First-principles data

crystal, space group, method, result
trigonal In2GaN3, "P3m1, no. 156", PBEsol, Voigt–Reuss–Hill shear modulus 60.87 GPa; VRH-averaged elastic modulus E 160.3 GPa; stiffness matrix element C11 239.2 GPa; stiffness matrix element C12 100.3 GPa; stiffness matrix element C13 85.97 GPa; stiffness matrix element C33 291.2 GPa
B2 PdIn, -, MACE-MPA-0 (machine-learned potential), mean atomic volume 17.8 Å³/atom